formula  space group  case  functional  remark  result
AuAl2  Fm-3m  B trapped at a vacancy of Al, B next to 7 Al and 1 Au, one Au atom moved from its own site to a site of Al, including the vacancy's formation, B taken from α-rhombohedral B, removed Al referred to the pure element  PBEsol on rescaled r2SCAN geometries  not checked against measurements  solution energy (without zero-point energy) 2.35 eV
NiAl  Pm-3m, no. 221  substitutional Re on the Ni site  PBEsol on r2SCAN geometries  not checked against measurements  solution energy (against bulk Re and bulk Ni) 1.51 eV